## Ge2Te3 in P-31m
hybrid DFT (HSE06) results
theoretical band gap: 0.90 eV

## orthorhombic Sn4GeSbI in F222
hybrid DFT (HSE06) results
theoretical band gap: 0.64 eV

## monoclinic HgTe6 in C2
hybrid DFT (HSE06) results
theoretical band gap: 1.13 eV

## rhombohedral KGe2Si5Sb in R3m
hybrid DFT (HSE06) results
theoretical band gap: 0.00 eV

## KHgCl3 in Pnma
hybrid DFT (HSE06) results
theoretical band gap: 3.62 eV

## trigonal ordered MgTe0.5Se0.5 in P3m1, start: r²SCAN
GW (G₀W₀@r2SCAN) results
theoretical band gap: 3.55 eV

## trigonal SnAl3KP4 in P3m1
hybrid DFT (HSE06) results
theoretical band gap: 0.40 eV

## rhombohedral GaAuO2 in R-3m
hybrid DFT (HSE06) results
theoretical band gap: 1.02 eV

## triclinic Zn2Mg2GeSi2As6S in P1
r2SCANh results
theoretical band gap: 2.25 eV

## trigonal tantalum carbosulfide in P3m1
HSE06+D3 results
theoretical band gap: 0.00 eV

## columbite-type calcium metaniobate
hybrid DFT (HSE06) results
theoretical band gap: 5.34 eV

## tetragonal ordered BeSn0.5Ge0.5P2 in I-42m
hybrid DFT (HSE06) results
theoretical band gap: 1.13 eV